Calculated properties

formula	space group	case	method	remark	result
BaRh6SiAs3	P-6m2	interstitial H	r2SCAN meta-GGA	-	binding energy of one added H atom -0.62 eV; volume that one added H atom takes up 3.3 Å³; change of the cell's net moment with one H atom added 0.00 μB
Be4ZnTe5	R3m	H interstitial (H_i)	the study of a defect (r2SCAN, against HSE06's band edges)	-	defect's formation energy in mid-gap, under the growth that favours it 1.34 eV
Ta8C7	Fm-3m	-	r2SCAN meta-GGA	-	volume 11.7 Å³/atom
Li12Nb4O17	Cm	-	HSE06 hybrid DFT	-	net magnetic moment 0.00 μB/atom
gallium arsenate	C2221	He interstitial (He_i)	r2SCAN meta-GGA	-	binding energy of one added He atom -0.30 eV; volume that one added He atom takes up 14.3 Å³
Sc8CsTe10	Pmm2	-	r2SCAN meta-GGA	-	net magnetic moment 0.00 μB/atom
ZnMn2N	Cmcm	-	r2SCAN meta-GGA	-	density 6.69 g/cm³; energy above competing phases 16 meV/atom; cohesive energy 3.57 eV/atom; states at Fermi level 0.30 per eV per atom
TiCoN2	I-42d	-	r2SCAN meta-GGA	-	formation energy -0.86 eV/atom
orthorhombic GeS	Pnma	temperature: 300, carriers: holes, doping: 19	r2SCAN meta-GGA	-	ratio of the best axis's peak power factor with holes at 300 K by AMSET to the worst axis's at that doping 2.0; peak figure of merit with holes at 300 K for an assumed lattice 0.24; holes' deformation potential 2.1 eV; electronic permittivity, as AMSET was given it 10.6
GaIr3La2	R-3m	-	r2SCAN meta-GGA	-	formation energy -0.80 eV/atom
Cs2Ni5Al2O14As2	P-1	(001) slab	r2SCAN+U+rVV10	-	ionization energy 3.24 eV
ZnPt14Ge	R3m	-	r2SCAN meta-GGA	-	net magnetic moment 0.00 μB/atom
Cu6As	P63/m	(0001) surface	RPBE	-	adsorption energy of H by RPBE -0.16 eV; adsorption energy of CH3 by RPBE 1.05 eV; adsorption energy of H less that of CH3 by RPBE -1.21 eV
BaAuSi	P63/mmc	-	r2SCAN meta-GGA	-	calculated band gap 0.00 eV
SnAl2Se4	Cccm	-	r2SCAN+rVV10	-	volume 25.4 Å³/atom
GaPd2Mg	P4/mmm	-	r2SCAN meta-GGA	-	shear modulus 34 GPa; Young's modulus 94 GPa
AuGd15Ca8O32	C2/m	-	HSE06 hybrid DFT	-	calculated band gap 3.01 eV
CuPaO4	I4/mcm	-	r2SCAN meta-GGA	-	calculated least direct gap 0.81 eV
Cu2SiO4	I41/amd	(112) slab	r2SCAN+U	-	surface energy 1.41 J/m2
TcZn2CdMg12Te16	I-42m	-	r2SCAN+rVV10	the magnetic order is undecided	net magnetic moment 0.16 μB/atom
LiBC7	Pmmm	-	r2SCAN meta-GGA	-	bulk modulus 136 GPa
NaSrLaW3O12	I-4	-	HSE06 hybrid DFT	-	volume 14.4 Å³/atom
KBaAgGeTe4	I222	-	r2SCAN+rVV10	-	volume 32.1 Å³/atom
AgGa11O17	Cmcm	-	HSE06 hybrid DFT	-	calculated band gap 3.55 eV
CsAuTe	R-3	-	r2SCAN+rVV10	-	net magnetic moment 0.00 μB/atom
Sr4Zn4Ge19	I-43m	(100) surface	r2SCAN meta-GGA	may be polar	surface energy 0.81 J/m2
Ba4Sr2C9	C2/m	-	r2SCAN meta-GGA	-	formation energy -0.13 eV/atom
Cu2AgO4	P21	(101) slab	r2SCAN meta-GGA	-	surface energy 0.96 J/m2
Ta5B2C4	Immm	-	r2SCAN meta-GGA	-	formation energy -0.32 eV/atom
AlLuTl3Cl15	C2221	-	r2SCAN meta-GGA	-	shear modulus 2 GPa; Young's modulus 6 GPa
AlCoFe4	P4/mmm	-	r2SCAN meta-GGA	-	density 7.21 g/cm³; energy above competing phases 74 meV/atom; cohesive energy 4.63 eV/atom; states at Fermi level 0.59 per eV per atom
CH3NH3TlGe2Cl6	P1	-	HSE06 hybrid DFT	-	calculated band gap 3.04 eV